{"compound": "LaIr2 deposited on SiGe(001)", "method": "DFT (r2SCAN)", "interface energy [J/m²]": -0.33}
{"compound": "interface between largely disordered RuSr and amorphous Al2O3, with 7 O/nm² at the interface", "method": "r2SCAN with HSE06 band edges", "remark": "a learned potential made the glass; doubtful", "hole barrier [eV]": 5.177}
{"compound": "La2Ni3 deposited on AlP(110)", "method": "r2SCAN with HSE06 band edges", "remark": "this method failed its lab check", "electron barrier [eV]": 0.63, "hole barrier [eV]": 1.63}
{"compound": "Pmn21 Cu2MgSiSe4(110) on Pmc21 AlGaN2(010) [wurtzite (10-10)]", "method": "r2SCAN+rVV10", "work of separation [J/m²]": 0.90, "shortest distance across [Å]": 1.96, "interface dipole [eV]": 0.67}
{"compound": "SrBi2O4(100) (C2/m)/TiO2(101) (I41/amd) stack", "method": "r2SCAN+rVV10 with HSE06 band edges", "valence offset (film less substrate) [eV]": 0.91, "conduction offset (film less substrate) [eV]": 0.85}
{"compound": "VNi2 on α-Ga2O3(0001)", "method": "r2SCAN with HSE06 band edges", "remark": "this method failed its lab check", "electron barrier [eV]": 0.39, "hole barrier [eV]": 4.24}
{"compound": "Nb2O5(001) (C2/c)/MgCN2(01-12) (R-3m) stack", "method": "r2SCAN+rVV10 with HSE06 band edges", "valence offset (film less substrate) [eV]": -1.64, "conduction offset (film less substrate) [eV]": -2.56}
{"compound": "BL ThTe2", "method": "r2SCAN+rVV10", "remark": "this method failed a lab check: work of separation", "work of separation [J/m²]": 0.229}
{"compound": "WIr3 on CdTe(001)", "method": "DFT (r2SCAN)", "interface energy [J/m²]": 1.53}
{"compound": "YScO3–YGaxLu1−xO3 (x = 0.5) heterointerface (substrate: Na0.5Ag0.5SbO3(001))", "method": "a dielectric-dependent hybrid + spin-orbit coupling", "remark": "this method failed a lab check: barrier for electrons", "electron barrier from the first layer into the second [eV]": 0.050}
{"compound": "AlGaAs2(112) (P-4m2) [zincblende (110)]/Ga2AsP(112) (P-4m2) [zincblende (110)] stack, coincidence cell 3", "method": "r2SCAN+rVV10 with HSE06 band edges", "remark": "not checked against measurements", "valence offset (film less substrate) [eV]": -0.06, "conduction offset (film less substrate) [eV]": -0.07}
{"compound": "ScRh3 deposited on O-terminated diamond(001)", "method": "r2SCAN with HSE06 band edges", "remark": "this method failed its lab check", "electron barrier [eV]": 3.29, "hole barrier [eV]": 2.01}